First-principles data

At the vdW-DF-cx level, a (110)-oriented surface of CrIr$_{2}$Zn (P4/mmm) (thickness t = 5.8 Å) (remark: doubtful) shows a near-Fermi-level density of states (DOS, window half-width ≈ 0.2 eV) of 0.961 states/eV per atom, a near-E$_{F}$ spin polarization of 21.31 % and a maximum spin magnetic moment on a single atom of 1.731 Bohr magnetons. At the WC level, the (001) surface of LuVO3 (Pnma) (7.7 Å film) shows a near-Fermi-level density of states (DOS, window half-width ≈ 0.2 eV) of 0.410 states/eV per atom, a near-E$_{F}$ spin polarization of 100 % and a maximum spin magnetic moment on a single atom of 1.825 Bohr magnetons. According to DFT-HSE06, the (100) surface of Fe2Ni5 (C2/c) (10.9 Å film) has a near-Fermi-level density of states (DOS, window half-width ≈ 0.2 eV) of 0.276 states/eV per atom, a near-E$_{F}$ spin polarization of -22.23 % and a maximum spin magnetic moment on a single atom of 3.388 Bohr magnetons. At the DFT-HSE06 level, a (110)-cut slab of Fe$_{2}$Ge (around 11 Å in thickness) shows a near-Fermi-level density of states (DOS, window half-width ≈ 0.2 eV) of 0.351 states/eV per atom, a near-E$_{F}$ spin polarization of -17.12 % and a maximum spin magnetic moment on a single atom of 3.093 Bohr magnetons.